Calculated properties

the gas-phase protonolysis TS for GeH$_4$ + H$_2$O$_2$ → GeH$_3$OOH + H$_2$ (on the singlet potential energy surface) was studied in ωB97X-D3(BJ), where its length of the forming H–H bond equals 1.06 Å and its H-H Mayer bond order (forming bond) equals 0.44.